First-principles data

compound & space group & theory & mean density of states in a window of roughly ±0.4 eV centred on E$_{F}$ [states/eV per atom] \\
\hline
Zr2TiSnTe8 & P2/m & r2SCAN & 0.372 \\